When MgNiAs [F-43m] is calculated with PET-OMAD-S (machine-learned potential), the shear modulus (Hill average) is 43.07 GPa, the Young's modulus (Hill average) is 113.7 GPa, the elastic constant C11 is 159.3 GPa, the elastic constant C12 is 78.35 GPa, the elastic constant C44 is 44.90 GPa and the Poisson's ratio (Hill average) is 0.320. When HfTi₃Ni₄Sn₄ [P-43m] is calculated with PET-OMAD-S (machine-learned potential), the shear modulus (Hill average) is 69.91 GPa, the Young's modulus (Hill average) is 177.9 GPa, the highest zone-centre vibration of the computed cell is 261.5 cm⁻¹, the energy of mixing from HfNiSn and TiNiSn in the F-43m structure is 7.543 meV/atom, the Poisson's ratio (Hill average) is 0.272 and the longitudinal speed of sound in a polycrystal is 5.198 km/s. We ran PET-OMAD-S (machine-learned potential) on rocksalt ScBi and found that its shear modulus (Hill average) is 35.04 GPa, its Young's modulus (Hill average) is 87.69 GPa, its elastic constant C11 is 146.3 GPa, its elastic constant C12 is 15.00 GPa, its elastic constant C44 is 22.37 GPa and its Poisson's ratio (Hill average) is 0.251. As measured, Sb (R-3m) at ambient pressure has a Young's modulus of 75.8 GPa, a C13 of 29.2 GPa (single crystal, 295 K) and a C33 of 44.6 GPa (single crystal, 298 K). As measured, Sb (trigonal, R-3m) at ambient pressure has a shear modulus of 20 GPa. As measured, Sb (α-As type, R-3m) at ambient pressure has a C11 of 101 GPa and a C12 of 32.2 GPa. We ran PBEsol on rhombohedral Sb [R-3m] (at 2 GPa) and found that its shear modulus (Hill average) is 31.86 GPa, its Young's modulus (Hill average) is 80.40 GPa, its elastic constant C11 is 110.9 GPa, its elastic constant C12 is 34.77 GPa, its elastic constant C13 is 39.70 GPa and its elastic constant C33 is 67.77 GPa. We ran PET-OMAD-S (machine-learned potential) on CaF2-type PtGa₂ and found that its shear modulus (Hill average) is 27.67 GPa, its Young's modulus (Hill average) is 77.27 GPa, its elastic constant C11 is 147.5 GPa, its elastic constant C12 is 112.1 GPa, its elastic constant C44 is 37.31 GPa and its Poisson's ratio (Hill average) is 0.396. When TaVMoC₂ [R3m] is calculated with PET-OMat-S (machine-learned potential), the shear modulus (Hill average) is 128.0 GPa, the Young's modulus (Hill average) is 329.0 GPa, the elastic constant C11 is 446.5 GPa, the elastic constant C12 is 134.6 GPa, the elastic constant C13 is 179.2 GPa and the elastic constant C33 is 423.7 GPa. We ran SevenNet-l3i5 (machine-learned potential) on MgGeO2 [R-3m] and found that its shear modulus (Hill average) is 57.32 GPa, its Young's modulus (Hill average) is 155.9 GPa, its elastic constant C11 is 242.6 GPa, its elastic constant C12 is 111.1 GPa, its elastic constant C13 is 168.4 GPa and its elastic constant C33 is 371.1 GPa. When SrO (Fm-3m) is measured, the shear modulus is 59 GPa (rocksalt), the Young's modulus is 143 GPa (cubic, 293 K, polycrystal average from single-crystal data), the C11 is 160.1 GPa (cubic, single crystal, 300 K), the C12 is 43.5 GPa (cubic, single crystal, 300 K), the C44 is 59 GPa (rock salt, single crystal) and the Poisson's ratio is 0.21 (cubic, 293 K, polycrystal average from single-crystal data). We ran rigid-ion Morse (force field) on NaCl-type SrO and found that its shear modulus (Hill average) is 41.56 GPa, its Young's modulus (Hill average) is 105.5 GPa, its elastic constant C11 is 171.5 GPa, its elastic constant C12 is 28.42 GPa, its elastic constant C44 is 28.41 GPa and its Poisson's ratio (Hill average) is 0.269. When CdZn₂S₃ [P3m1] is calculated with PBEsol, the shear modulus (Hill average) is 26.46 GPa, the Young's modulus (Hill average) is 70.60 GPa, the elastic constant C11 is 109.8 GPa, the elastic constant C12 is 50.22 GPa and the elastic constant C13 is 46.94 GPa. As measured, unstrained AlAs (F-43m) has a shear modulus of 44 GPa, a Young's modulus of 116 GPa and a Poisson's ratio of 0.27. We ran PBEsol on zincblende AlAs (-2.25% biaxial strain parallel to (001)) and found that its shear modulus (Hill average) is 39.61 GPa, its Young's modulus (Hill average) is 101.9 GPa, its energy relative to the unstrained cell is 8.211 meV/atom, its mean in-plane stress, positive in tension is -2.619 GPa and its Poisson's ratio (Hill average) is 0.286. As measured, CaF2 (Fm-3m) has a shear modulus of 42.6 GPa (298 K, Hill average of single-crystal elastic constants, ultrasonic), a Young's modulus of 98.6 GPa (298 K, Irtran 3), a C11 of 164 GPa (cubic, single crystal, 298 K), a C12 of 43.98 GPa (single crystal, 298 K) and a C44 of 33.8 GPa (single crystal, 295.5 K). When CaF2 [Fm-3m] is calculated with PBEsol, the shear modulus (Hill average) is 42.02 GPa, the Young's modulus (Hill average) is 108.6 GPa, the elastic constant C11 is 165.9 GPa, the elastic constant C12 is 48.15 GPa and the elastic constant C44 is 33.42 GPa. When SrHgO₂ [R-3m] (+1.5% biaxial strain parallel to (0001)) is calculated with PBEsol, the shear modulus (Hill average) is 15.85 GPa, the Young's modulus (Hill average) is 43.53 GPa, the elastic constant C11 is 73.79 GPa, the elastic constant C12 is 29.32 GPa and the elastic constant C13 is 45.96 GPa.